{"formula": "K2Ca4Si8O21", "sg": "P-1", "xc": "DD-r2SCANH", "excess of the smallest direct bandgap over the fundamental bandgap at the DD-r2SCANH level [eV]": 0.02}
{"formula": "rutile GeO2", "sg": "P42/mnm", "xc": "DD-r2SCANH with spin-orbit coupling", "excess of the smallest direct bandgap over the fundamental bandgap at the DD-r2SCANH level [eV]": 0.00}
{"formula": "monoclinic Ba3Sr6Mg6Cu6As4P8", "sg": "No. 12", "xc": "DD-r2SCANH with spin-orbit coupling", "excess of the smallest direct bandgap over the fundamental bandgap at the DD-r2SCANH level [eV]": 0.61}
{"formula": "cubic NaAg3HfTe4", "sg": "No. 215", "xc": "DD-r2SCANH with spin-orbit coupling", "excess of the smallest direct bandgap over the fundamental bandgap at the DD-r2SCANH level [eV]": 0.51}